Calculated properties

Al₃InAsP₃ in Pmm2 / r²SCAN / average volume per atom: 22 Å³ per atom